Computed values

Pd₆PtAu₃ in Pbam, no. 55
functional: r²SCAN
DOS at EF: 1.00 per eV per atom

RbSr3Cu4Cl12 in R32
functional: r2SCAN+U+rVV10
DOS at EF: 0.66 per eV per atom

Sr₂AgZnN in P2₁/m, no. 11
functional: r²SCAN
DOS at EF: 0.35 per eV per atom

ZrTi2Bi in Cmcm
functional: r²SCAN
DOS at EF: 0.50 per eV per atom

Cr₂FeNi in Pmmm, no. 47
functional: r²SCAN
DOS at EF: 0.59 per eV per atom

TaNbAu₂ in Cmm2, no. 35
functional: r²SCAN
DOS at EF: 0.65 per eV per atom

BiPdIn₂S₆ in P2₁/m, no. 11
functional: r2SCAN+rVV10
DOS at EF: 0.090 per eV per atom

Sr2AgAl4Si3 in P-4m2
functional: r²SCAN
DOS at EF: 0.31 per eV per atom

Tb₃Au₃Ga₈ in Immm, no. 71
functional: r²SCAN
DOS at EF: 0.23 per eV per atom

Ga₄SnBi in F-43m, no. 216
functional: r²SCAN
DOS at EF: 0.45 per eV per atom

ScIn₅ in Cmmm, no. 65
functional: r²SCAN
DOS at EF: 0.52 per eV per atom

VNi2P2 in P-3m1
functional: r²SCAN
DOS at EF: 0.73 per eV per atom

Y₃AuIn₃Ge₂ in P-62m, no. 189
functional: r²SCAN
DOS at EF: 0.55 per eV per atom

La₂CoRh₃As₄ in P-4m2, no. 115
functional: r²SCAN
DOS at EF: 0.42 per eV per atom

CaY₂AgAu₂Al₃ in Amm2, no. 38
functional: r²SCAN
DOS at EF: 0.53 per eV per atom

Hf₃Ti₂In₃ in P6₃/mcm, no. 193
functional: r²SCAN
DOS at EF: 0.64 per eV per atom